{"compound": "cubic AlSb", "space_group": "F-43m", "system": "full screw dislocation, b = 1/2⟨110⟩, ξ ∥ ⟨110⟩, most favourable core geometry identified, periodic array of dipoles with cores spaced 21 Å", "method": "HSE06 on r2SCAN geometries", "remark": "not checked against measurements; a split core, whose energy depends on the cell; the lowest core is split in two, so its energy depends on the cell", "total dislocation energy per unit length, core plus elastic [eV/Å]": 0.619}
{"compound": "cubic Ta", "space_group": "Im-3m", "system": "0° (screw) 1/2⟨111⟩ dislocation, Burgers vector b = 1/2⟨111⟩, dislocation line ∥ ⟨111⟩, periodic dipole array, core–core distance 25 Å", "method": "r2SCAN on PBEsol geometries", "remark": "not checked against measurements", "total dislocation energy per unit length, core plus elastic [eV/Å]": 0.614}
{"compound": "BN", "space_group": "F-43m", "system": "30° Shockley partial, Burgers vector 1/6⟨112⟩, line along ⟨110⟩, glide plane (111), lowest core structure found, dipole array with cores 12 Å apart", "method": "HSE06 on r2SCAN geometries", "remark": "not checked against measurements; the cell has little or no gap, so it may not be converged; an electronic state is unsure", "average line energy of the B- and N-terminated dislocation cores, sum of core, elastic strain and fault terms [eV/Å]": 1.552}
{"compound": "cubic GaAs", "space_group": "F-43m", "system": "perfect dislocation with an angle of 60° between Burgers vector and line direction, Burgers vector 1/2⟨110⟩, line along ⟨110⟩, glide plane (111), core structure: glide set, with a 5/7 ring and a single period, dipole array with cores 20 Å apart", "method": "HSE06 on r2SCAN geometries", "remark": "not checked against measurements", "total dislocation energy per unit length, core plus elastic, averaged over the As and Ga cores [eV/Å]": 0.959}